{"formula": "cubic magnesium dioxide", "case": "As_Mg, 1-in-16 replacement", "xc": "LDA", "remark": "doubtful: it includes the strain energy of another functional's geometry", "energy of substitution [eV]": 6.44}
{"formula": "LN-type zinc tin trioxide", "xc": "LDA", "atomic volume [A^3/atom]": 11.0}
{"formula": "C2TaV", "sg": "C2/m", "xc": "r2SCAN+SOC", "calculated bandgap [eV]": 0.00}
{"formula": "Sn2Ge5", "sg": "P-1", "xc": "HSE06", "electronic density of states near the Fermi level (within about 0.4 eV) [states/eV per atom]": 0.032}
{"formula": "Nb7V", "sg": "I4/mmm", "case": "Vac_V (q = 0), 32-atom simulation cell", "xc": "vdW-DF2", "electronic density of states near the Fermi level (within about 0.4 eV) [states/eV per atom]": 1.428}
{"formula": "MnNb6Rh", "sg": "Pm-3", "case": "V_Rh (q = 0), 32-atom simulation cell", "xc": "r2SCAN", "electronic density of states near the Fermi level (within about 0.4 eV) [states/eV per atom]": 0.978}
{"formula": "CoO4Pt", "sg": "I41md", "case": "Al_Co, 1-in-4 replacement", "xc": "mBEEF", "remark": "doubtful: it includes the strain energy of another functional's geometry", "energy of substitution [eV]": -4.87}
{"formula": "chalcostibite copper antimony disulphide", "xc": "HSE06", "calculated maximum gap around the Fermi energy [eV]": 1.582, "calculated occupied-unoccupied gap [eV]": 1.582, "measured": "band gap = 1.5 eV (direct, p-type)"}
{"formula": "AgPdSc2", "sg": "P4/mmm", "case": "(110) surface plane, thickness t = 11.7 Å", "xc": "r2SCAN+D3(BJ)-ATM", "E_surf [J/m^2]": 1.41}
{"formula": "Y2ScTe2", "sg": "P4/mbm", "case": "Hf substituting for Y, 1 in 12", "xc": "r2SCAN", "electronic density of states near the Fermi level (within about 0.4 eV) [states/eV per atom]": 0.841}
{"formula": "Ge4SnSr2Zn3", "sg": "P-4m2", "case": "Sr_Zn (q = 0) (4-fold site), 30-atom simulation cell", "xc": "r2SCAN", "average outward movement of the atoms coordinating the defect site [Å]": 0.239, "maximum host-atom displacement [Å]": 0.251}
{"formula": "Fe2Ga9La", "sg": "P6/mmm", "xc": "HSE06", "electronic density of states near the Fermi level (within about 0.4 eV) [states/eV per atom]": 0.289}
{"formula": "As3Ga5P2SbSi", "sg": "P1", "case": "near configuration", "xc": "HSE06", "calculated maximum gap around the Fermi energy [eV]": 0.681, "calculated occupied-unoccupied gap [eV]": 0.000}
{"formula": "TaNi4Al5", "sg": "P4/mmm", "case": "(110) surface, 8.0 Å film", "xc": "SCAN+rVV10", "calculated bandgap [eV]": 0.00}
{"formula": "AgPtY", "case": "(010)-cut slab, ~14 Å thick, indexed on the ordered crystal's axes, outermost Y replaced by Lu", "xc": "TM", "calculated bandgap [eV]": 0.00}
{"formula": "CaK2S4Sn2", "sg": "C2/m", "case": "(100) surface plane, thickness t = 13.0 Å", "xc": "r2SCAN+D3(BJ)", "E_surf [J/m^2]": 0.38}